{"compound": "RuCuAl", "space_group": "I4mm, no. 107", "method": "LDA", "formation energy [eV/atom]": -0.16}
{"compound": "ordered Cd0.4Zn0.6Te", "space_group": "I-4m2, no. 119", "method": "PBEsol", "bulk modulus B [GPa]": 46}